Simulation summary

When the gas-phase oxidative addition RhCl(CO)2 + HBr → RhHBrCl(CO)2 is calculated with ωB97M-V//ωB97X-D3(BJ) (remark: this method missed its lab check on activation energies), the enthalpy of activation at 298 K (singlet pathway, from separated reactants) is -31.4 kJ/mol.

When the band of the rock of SiH2 bonded to Cl and Si (mixed with the motion of the slab's own bonds; one mode per cell) at the reacting site after the step SiH3Cl(g) → SiH2Cl* + H* (at the two atoms of one dimer (bare Si and bare Si)) on bare silicon (001) surface with a 2×1 reconstruction (2.4 nm² surface cell) is calculated with r2SCAN+rVV10 (remark: not checked against measurements; the product may have lower forms), the infrared band strength per cell for out-of-plane polarisation is 2.2 km/mol.

We ran r2SCAN on Pd on Zr's site in monoclinic ZrO2 (space group P21/c) (net spin 0 μB at charge 0 and 1 μB at charge -1) (remark: such values missed their lab check) and found that its relaxation energy in charge state 0, from the equilibrium geometry of charge state -1 is 1.02 eV, its Huang–Rhys factor in charge state 0, starting from the geometry of charge state -1 is 19, its effective phonon energy at charge 0, 0/-1 configuration coordinate is 48 meV, its relaxation energy in charge state -1, from the equilibrium geometry of charge state 0 is 1.07 eV, its Huang–Rhys factor in charge state -1, starting from the geometry of charge state 0 is 21 and its effective phonon energy at charge -1, 0/-1 configuration coordinate is 44 meV.

When the conversion of adsorbed dicarbonyl(cyclopentadienyl)ethylruthenium to Ru(CH3CH)Cp(CO)2* + H* on Ru(0001) precovered by 5.0 C2H5 per nm² (supercell area of 1.59 nm²) is calculated with harmonic transition-state theory on r2SCAN+rVV10//rev-vdW-DF2 (remark: the same calculation in rev-vdW-DF2 missed its lab check on clean surfaces' barriers; the layer rearranges into a higher form than its reference, and a lower one may exist; the search may have missed a lower arrangement of the layer; any barrier to entering the layer is left out; may be too fast, as any rise to the separated fragments isn't counted), the log10 of the reactive uptake coefficient at 300 °C, excluding site blocking by the layer is 0.0.